Simulation summary

Compound; Case; Theory; Distance between Se and Br [Å]; Distance between Se and N [Å]
gaseous SeBr(NH2)⁻; doublet, in loosely held pieces, anion of: amidobromoselenium; ωB97X-D3(BJ); 4.817; 1.764